Relaxed structures from a DFT study of B on Si's site at the C core of the Lomer edge dislocation in SiC (F-43m)

They can include metastable forms and reference structures, such as a clean host or a free molecule. Learned potentials proposed many of the starting structures, and made any amorphous part.

The defect in the dipole's cell (BC280Si279, charge -1), relaxed in r2SCAN:
560
Lattice="15.3561 -15.482 -1.5404 15.3562 15.482 1.5401 0 0 12.3218" pbc="T T T"
Si 15.247 -13.817 0
C 13.829 -12.694 0
C 16.95 -12.727 0
Si 15.742 -9.407 0
Si 18.824 -9.445 0
Si 12.736 -9.331 0
Si 9.736 -9.22 0
C 20.432 -8.353 0
C 14.274 -8.267 0
C 17.311 -8.306 0
C 8.193 -8.201 0
C 11.271 -8.209 0
Si 6.65 -5.164 0
Si 9.726 -5.164 0
Si 12.734 -5.075 0
Si 15.731 -4.992 0
Si 18.821 -4.95 0
Si 21.97 -4.876 0
Si 25.124 -4.875 0
C 8.188 -4.177 0
C 5.179 -4.06 0
C 11.197 -4.059 0
C 14.163 -3.907 0
C 17.214 -3.861 0
C 20.34 -3.791 0
C 26.748 -3.789 0.001
C 23.546 -3.69 0.001
Si 7.035 -1.04 0
Si 9.335 -1.04 0
Si 4.17 -0.677 0.001
Si 12.197 -0.678 0
Si 1.113 -0.578 0.002
Si 15.25 -0.584 0
Si 18.356 -0.516 0
Si 28.705 -0.471 0.027
Si 21.555 -0.364 0.001
Si 25.57 -0.336 0.014
C 27.332 0.741 0.092
C 15.059 -14.907 1.54
Si 14.051 -11.596 1.512
Si 17.111 -11.636 1.536
C 18.757 -10.562 1.54
C 15.654 -10.497 1.536
C 12.675 -10.379 1.539
Si 8.191 -7.189 1.539
Si 11.273 -7.192 1.54
Si 14.285 -7.202 1.539
Si 17.323 -7.197 1.54
Si 20.435 -7.204 1.54
Si 23.545 -7.205 1.54
C 6.643 -6.179 1.54
C 9.735 -6.177 1.54
C 12.777 -6.119 1.54
C 15.786 -6.084 1.54
C 18.866 -6.076 1.54
C 21.989 -6.035 1.54
Si 8.187 -3.175 1.54
Si 5.249 -3.017 1.54
Si 11.124 -3.018 1.54
Si 14.04 -2.823 1.54
Si 17.097 -2.76 1.54
Si 20.26 -2.665 1.54
Si 26.832 -2.656 1.54
Si 23.558 -2.528 1.54
C 6.771 -2.05 1.54
C 9.603 -2.049 1.54
C 3.928 -1.76 1.54
C 12.444 -1.759 1.54
C 15.463 -1.671 1.54
C 18.558 -1.612 1.54
C 28.524 -1.609 1.54
C 21.771 -1.48 1.54
C 25.316 -1.477 1.54
Si 6.225 1.435 1.54
Si 10.139 1.436 1.54
Si 3.026 1.598 1.54
Si 13.328 1.598 1.54
Si 16.42 1.662 1.54
Si 19.446 1.758 1.54
B 27.579 1.771 1.54
Si 22.273 2.082 1.54
Si 24.875 2.076 1.54
C 8.19 2.41 1.54
C 4.774 2.655 1.54
C 11.595 2.655 1.54
C 14.763 2.757 1.54
C 17.818 2.829 1.54
C 20.711 3.044 1.54
C 26.466 2.953 1.54
C 23.566 3.312 1.54
Si 6.621 5.946 1.54
Si 9.754 5.947 1.54
Si 12.904 6.041 1.54
Si 15.985 6.086 1.54
Si 18.997 6.161 1.54
Si 22.008 6.269 1.54
C 8.188 7.111 1.54
C 11.3 7.13 1.54
C 14.418 7.178 1.54
C 17.456 7.217 1.54
C 20.464 7.272 1.54
Si 18.996 10.41 1.54
Si 12.909 10.539 1.541
Si 15.996 10.497 1.54
C 14.514 11.625 1.542
C 17.567 11.576 1.541
C 27.332 0.741 2.988
Si 15.302 -13.822 3.075
C 13.911 -12.653 3.078
C 16.965 -12.726 3.08
Si 15.741 -9.407 3.075
Si 18.824 -9.445 3.079
Si 12.736 -9.33 3.075
Si 9.737 -9.223 3.073
C 20.432 -8.353 3.08
C 14.274 -8.268 3.08
C 17.311 -8.308 3.079
C 8.194 -8.203 3.077
C 11.271 -8.211 3.079
Si 6.65 -5.164 3.08
Si 9.726 -5.164 3.08
Si 12.734 -5.075 3.08
Si 15.731 -4.992 3.08
Si 18.821 -4.95 3.08
Si 21.97 -4.876 3.08
Si 25.124 -4.875 3.08
C 8.188 -4.178 3.081
C 5.179 -4.061 3.08
C 11.196 -4.059 3.081
C 14.163 -3.907 3.081
C 17.214 -3.861 3.08
C 20.34 -3.791 3.08
C 26.748 -3.789 3.08
C 23.546 -3.691 3.08
Si 7.035 -1.04 3.08
Si 9.335 -1.04 3.081
Si 4.17 -0.677 3.08
Si 12.197 -0.678 3.081
Si 1.113 -0.578 3.079
Si 15.25 -0.584 3.081
Si 18.356 -0.516 3.08
Si 28.705 -0.471 3.053
Si 21.555 -0.364 3.08
Si 25.57 -0.337 3.066
C 5.894 0.376 3.081
C 10.477 0.377 3.081
C 2.793 0.514 3.081
C 13.575 0.515 3.081
C 16.663 0.576 3.081
C 19.76 0.672 3.081
C 22.729 1.065 3.081
C 24.363 1.068 3.08
Si 8.187 3.578 3.08
Si 4.902 3.761 3.08
Si 11.468 3.762 3.081
Si 14.609 3.851 3.08
Si 17.66 3.917 3.08
Si 20.615 4.096 3.079
Si 26.495 4.057 3.053
Si 23.555 4.279 3.076
C 6.596 4.783 3.08
C 9.78 4.784 3.081
C 12.972 4.922 3.081
C 16.068 4.992 3.081
C 19.057 5.106 3.08
C 22.02 5.264 3.079
C 25.088 5.251 3.073
Si 11.297 8.281 3.081
Si 14.406 8.292 3.081
Si 17.444 8.287 3.08
Si 20.461 8.293 3.08
C 9.744 9.447 3.081
C 12.864 9.408 3.081
C 15.943 9.401 3.08
C 18.955 9.363 3.08
Si 14.627 12.733 3.081
Si 17.686 12.663 3.081
C 16.264 13.812 3.081
C 15.063 -14.906 4.62
Si 14.068 -11.572 4.615
Si 17.118 -11.635 4.619
C 18.759 -10.562 4.621
C 15.661 -10.492 4.62
C 12.676 -10.376 4.621
Si 8.191 -7.19 4.618
Si 11.272 -7.193 4.619
Si 14.286 -7.202 4.619
Si 17.323 -7.197 4.62
Si 20.435 -7.204 4.62
Si 23.545 -7.206 4.621
C 6.644 -6.18 4.62
C 9.735 -6.179 4.62
C 12.777 -6.12 4.621
C 15.786 -6.084 4.62
C 18.866 -6.076 4.62
C 21.989 -6.035 4.62
Si 8.187 -3.176 4.621
Si 5.249 -3.018 4.621
Si 11.124 -3.018 4.621
Si 14.04 -2.824 4.621
Si 17.096 -2.76 4.621
Si 20.259 -2.666 4.62
Si 26.832 -2.655 4.617
Si 23.555 -2.529 4.617
C 6.771 -2.05 4.621
C 9.603 -2.049 4.621
C 3.928 -1.76 4.621
C 12.444 -1.759 4.621
C 15.463 -1.671 4.621
C 18.558 -1.612 4.621
C 28.518 -1.594 4.606
C 21.771 -1.48 4.62
C 25.321 -1.472 4.615
Si 6.229 1.434 4.62
Si 10.139 1.436 4.621
Si 3.04 1.597 4.62
Si 13.327 1.598 4.621
Si 16.418 1.662 4.621
Si 19.44 1.757 4.62
Si 27.643 1.754 4.572
Si 22.259 2.083 4.619
Si 24.838 2.083 4.616
C 8.19 2.41 4.621
C 4.778 2.655 4.621
C 11.595 2.655 4.621
C 14.762 2.757 4.621
C 17.815 2.829 4.621
C 20.702 3.046 4.621
C 26.386 3.048 4.621
C 23.544 3.32 4.621
Si 6.621 5.946 4.62
Si 9.753 5.947 4.621
Si 12.904 6.041 4.621
Si 15.985 6.086 4.621
Si 18.996 6.161 4.62
Si 22.007 6.269 4.618
C 8.188 7.111 4.621
C 11.3 7.13 4.621
C 14.418 7.178 4.621
C 17.456 7.217 4.621
C 20.464 7.272 4.62
Si 18.996 10.41 4.621
Si 12.909 10.539 4.62
Si 15.996 10.497 4.621
C 14.514 11.625 4.62
C 17.567 11.575 4.621
C 27.32 0.676 6.148
Si 15.307 -13.822 6.161
C 13.912 -12.653 6.161
C 16.966 -12.726 6.161
Si 15.744 -9.403 6.161
Si 18.826 -9.444 6.161
Si 12.737 -9.326 6.161
Si 9.731 -9.213 6.161
C 20.432 -8.353 6.161
C 14.275 -8.267 6.161
C 17.312 -8.306 6.161
C 8.189 -8.198 6.161
C 11.27 -8.21 6.161
Si 6.651 -5.166 6.161
Si 9.726 -5.165 6.161
Si 12.734 -5.076 6.161
Si 15.731 -4.992 6.161
Si 18.821 -4.95 6.161
Si 21.969 -4.877 6.16
Si 25.124 -4.875 6.16
C 8.188 -4.178 6.161
C 5.179 -4.061 6.161
C 11.196 -4.06 6.161
C 14.163 -3.908 6.161
C 17.214 -3.862 6.161
C 20.339 -3.791 6.161
C 26.748 -3.787 6.159
C 23.546 -3.69 6.16
Si 7.036 -1.04 6.161
Si 9.336 -1.04 6.161
Si 4.173 -0.678 6.161
Si 12.197 -0.678 6.161
Si 1.118 -0.582 6.16
Si 15.25 -0.584 6.161
Si 18.356 -0.516 6.161
Si 28.724 -0.51 6.154
Si 21.553 -0.365 6.161
Si 25.542 -0.36 6.156
C 5.896 0.376 6.161
C 10.477 0.377 6.161
C 2.796 0.514 6.161
C 13.575 0.515 6.161
C 16.663 0.576 6.161
C 19.76 0.672 6.161
C 22.725 1.067 6.161
C 24.362 1.069 6.16
Si 8.187 3.578 6.161
Si 4.904 3.761 6.161
Si 11.468 3.762 6.161
Si 14.608 3.851 6.161
Si 17.659 3.918 6.161
Si 20.611 4.098 6.161
Si 26.48 4.093 6.157
Si 23.547 4.284 6.16
C 6.596 4.783 6.161
C 9.779 4.784 6.161
C 12.971 4.922 6.161
C 16.067 4.993 6.161
C 19.055 5.107 6.161
C 22.015 5.267 6.161
C 25.075 5.266 6.16
Si 11.297 8.281 6.161
Si 14.406 8.292 6.161
Si 17.444 8.287 6.161
Si 20.461 8.293 6.16
C 9.744 9.447 6.161
C 12.864 9.409 6.161
C 15.943 9.401 6.161
C 18.955 9.363 6.161
Si 14.624 12.738 6.154
Si 17.686 12.662 6.16
C 16.264 13.813 6.16
C 15.063 -14.906 7.702
Si 14.068 -11.572 7.707
Si 17.118 -11.635 7.703
C 18.759 -10.562 7.701
C 15.661 -10.492 7.702
C 12.676 -10.376 7.701
Si 8.191 -7.19 7.704
Si 11.272 -7.193 7.703
Si 14.286 -7.202 7.703
Si 17.323 -7.197 7.702
Si 20.435 -7.204 7.702
Si 23.545 -7.205 7.701
C 6.643 -6.18 7.702
C 9.735 -6.178 7.702
C 12.777 -6.12 7.702
C 15.786 -6.084 7.702
C 18.866 -6.076 7.701
C 21.989 -6.034 7.701
Si 8.187 -3.176 7.701
Si 5.25 -3.018 7.701
Si 11.124 -3.018 7.701
Si 14.04 -2.824 7.701
Si 17.096 -2.76 7.701
Si 20.258 -2.667 7.701
Si 26.831 -2.661 7.701
Si 23.551 -2.533 7.701
C 6.771 -2.05 7.701
C 9.603 -2.049 7.701
C 3.929 -1.76 7.701
C 12.444 -1.759 7.701
C 15.463 -1.671 7.701
C 18.558 -1.612 7.701
C 28.525 -1.607 7.701
C 21.771 -1.48 7.701
C 25.315 -1.478 7.701
Si 6.23 1.434 7.701
Si 10.139 1.436 7.701
Si 3.042 1.597 7.701
Si 13.327 1.598 7.701
Si 16.418 1.662 7.701
Si 19.439 1.757 7.701
Si 27.644 1.755 7.701
Si 22.257 2.084 7.701
Si 24.834 2.083 7.701
C 8.19 2.41 7.701
C 4.779 2.655 7.701
C 11.595 2.655 7.701
C 14.762 2.757 7.701
C 17.814 2.83 7.701
C 20.701 3.047 7.701
C 26.385 3.048 7.701
C 23.543 3.321 7.701
Si 6.622 5.946 7.701
Si 9.753 5.947 7.701
Si 12.903 6.041 7.701
Si 15.984 6.086 7.701
Si 18.995 6.162 7.702
Si 22.004 6.271 7.701
C 8.188 7.111 7.701
C 11.3 7.13 7.701
C 14.418 7.179 7.702
C 17.455 7.218 7.702
C 20.462 7.273 7.701
Si 18.996 10.41 7.701
Si 12.909 10.54 7.7
Si 15.995 10.499 7.7
C 14.513 11.629 7.698
C 17.567 11.576 7.701
Si 15.302 -13.821 9.247
C 13.911 -12.653 9.244
C 16.965 -12.726 9.242
Si 15.741 -9.407 9.247
Si 18.824 -9.445 9.243
Si 12.736 -9.33 9.247
Si 9.737 -9.223 9.25
C 20.432 -8.353 9.242
C 14.274 -8.268 9.242
C 17.311 -8.308 9.242
C 8.193 -8.203 9.245
C 11.271 -8.211 9.243
Si 6.65 -5.164 9.242
Si 9.726 -5.164 9.242
Si 12.734 -5.075 9.242
Si 15.731 -4.992 9.242
Si 18.821 -4.95 9.242
Si 21.97 -4.877 9.242
Si 25.124 -4.875 9.242
C 8.188 -4.178 9.242
C 5.179 -4.06 9.242
C 11.196 -4.059 9.242
C 14.163 -3.907 9.241
C 17.214 -3.861 9.241
C 20.339 -3.791 9.241
C 26.748 -3.787 9.243
C 23.546 -3.69 9.243
Si 7.036 -1.04 9.241
Si 9.336 -1.04 9.241
Si 4.173 -0.678 9.242
Si 12.197 -0.678 9.241
Si 1.118 -0.581 9.243
Si 15.25 -0.584 9.241
Si 18.356 -0.516 9.242
Si 28.724 -0.51 9.249
Si 21.553 -0.365 9.242
Si 25.542 -0.36 9.246
C 5.896 0.376 9.242
C 10.477 0.377 9.242
C 2.796 0.514 9.242
C 13.575 0.515 9.241
C 16.663 0.576 9.241
C 19.76 0.672 9.241
C 22.725 1.067 9.241
C 24.362 1.069 9.242
Si 8.187 3.578 9.242
Si 4.904 3.761 9.242
Si 11.467 3.762 9.242
Si 14.608 3.851 9.242
Si 17.658 3.918 9.242
Si 20.611 4.098 9.242
Si 26.48 4.093 9.246
Si 23.547 4.284 9.243
C 6.596 4.783 9.242
C 9.779 4.784 9.242
C 12.971 4.922 9.242
C 16.067 4.993 9.241
C 19.055 5.107 9.242
C 22.015 5.267 9.242
C 25.075 5.266 9.242
Si 11.297 8.282 9.242
Si 14.405 8.293 9.242
Si 17.443 8.288 9.242
Si 20.46 8.293 9.242
C 9.744 9.448 9.242
C 12.864 9.41 9.242
C 15.942 9.404 9.242
C 18.955 9.363 9.242
Si 14.629 12.73 9.242
Si 17.687 12.662 9.241
C 16.265 13.812 9.241
C 27.32 0.676 9.254
C 15.059 -14.907 10.782
Si 14.051 -11.596 10.809
Si 17.111 -11.636 10.786
C 18.757 -10.562 10.782
C 15.654 -10.497 10.786
C 12.675 -10.379 10.783
Si 8.191 -7.189 10.783
Si 11.273 -7.192 10.783
Si 14.285 -7.202 10.783
Si 17.323 -7.197 10.782
Si 20.435 -7.204 10.782
Si 23.545 -7.206 10.782
C 6.643 -6.179 10.782
C 9.735 -6.177 10.782
C 12.777 -6.119 10.782
C 15.786 -6.084 10.782
C 18.866 -6.076 10.782
C 21.989 -6.035 10.782
Si 8.187 -3.175 10.782
Si 5.249 -3.017 10.782
Si 11.124 -3.018 10.782
Si 14.04 -2.823 10.782
Si 17.097 -2.76 10.782
Si 20.259 -2.666 10.782
Si 26.832 -2.655 10.785
Si 23.555 -2.529 10.785
C 6.771 -2.05 10.782
C 9.603 -2.049 10.782
C 3.928 -1.76 10.782
C 12.444 -1.759 10.782
C 15.463 -1.671 10.782
C 18.558 -1.612 10.782
C 28.518 -1.594 10.796
C 21.771 -1.48 10.782
C 25.321 -1.472 10.788
Si 6.229 1.434 10.782
Si 10.139 1.436 10.782
Si 3.04 1.597 10.783
Si 13.327 1.598 10.782
Si 16.418 1.662 10.782
Si 19.44 1.757 10.782
Si 27.643 1.754 10.83
Si 22.259 2.083 10.783
Si 24.838 2.083 10.787
C 8.19 2.41 10.782
C 4.778 2.655 10.782
C 11.595 2.655 10.782
C 14.762 2.757 10.782
C 17.815 2.829 10.782
C 20.702 3.046 10.782
C 26.386 3.048 10.781
C 23.544 3.32 10.782
Si 6.621 5.946 10.782
Si 9.754 5.947 10.782
Si 12.904 6.041 10.782
Si 15.984 6.086 10.782
Si 18.996 6.162 10.782
Si 22.007 6.269 10.784
C 8.188 7.111 10.782
C 11.3 7.13 10.782
C 14.418 7.178 10.782
C 17.456 7.218 10.782
C 20.464 7.272 10.783
Si 18.996 10.41 10.782
Si 12.909 10.54 10.783
Si 15.995 10.499 10.783
C 14.513 11.629 10.785
C 17.566 11.576 10.782
C 5.894 0.376 12.322
C 10.477 0.377 12.322
C 2.793 0.514 12.322
C 13.575 0.515 12.322
C 16.663 0.576 12.322
C 19.76 0.672 12.322
C 22.729 1.065 12.322
C 24.362 1.068 12.323
Si 8.187 3.578 12.322
Si 4.902 3.761 12.323
Si 11.468 3.762 12.322
Si 14.609 3.851 12.322
Si 17.66 3.917 12.322
Si 20.615 4.096 12.323
Si 26.495 4.057 12.35
Si 23.555 4.279 12.326
C 6.596 4.783 12.322
C 9.78 4.784 12.322
C 12.972 4.922 12.322
C 16.068 4.992 12.322
C 19.057 5.106 12.322
C 22.02 5.264 12.323
C 25.088 5.251 12.33
Si 11.297 8.281 12.322
Si 14.406 8.292 12.322
Si 17.444 8.287 12.322
Si 20.461 8.293 12.322
C 9.744 9.448 12.322
C 12.864 9.409 12.322
C 15.943 9.401 12.322
C 18.955 9.363 12.322
Si 14.624 12.738 12.329
Si 17.686 12.663 12.323
C 16.264 13.813 12.323
